Calculated properties

Q: What does HSE06 give for PdSi (space group P63/mmc) (at 3 GPa) (remark: doubtful: it includes the strain energy of another functional's geometry)?
A: The enthalpy relative to the Pnma structure is 193.2 meV/atom.